First-principles data

Q: What does RPBE give for MgCdSe2 [R3m] (+0.5% biaxial strain in the (10-10) plane)?
A: The mean atomic volume is 30 Å^3/atom.

Q: What does PET-MAD-S 1.6 (machine-learned potential) give for NaZnGa8 [C2/m]?
A: The frequency of the lowest Γ-point optical mode (negative values denote imaginary frequencies) is 13.59 1/cm.

Q: What does HSEsol give for a 2D form of tin(II) oxide?
A: The ionisation energy is 6.1 eV.

Q: What does MACE-MPA-0 (machine-learned potential) give for ordered Sn0.5Si0.5O2 [P6_3]?
A: The mean atomic volume is 20 Å^3/atom.